Simulation summary

HSEsol+SOC run on W2ZnC in R-3m finished: calculated electronic band gap = 0.0 eV
r²SCAN run on Zr4MnPdP2 in Pm finished: DOS within ~0.2 eV of E_F = 0.562 states/eV per atom, spin polarization near E_F = 4.73 %, largest on-site spin moment = 2.781 Bohr magnetons